DFT results

Crystal & Space group & System & Method & Lowest optical phonon at the zone centre (negative if imaginary) [cm⁻¹] \\
\hline
P2Te5 & C2/m & on the lattice of As2Te5 & r2SCAN+D3(BJ) & 40.62 \\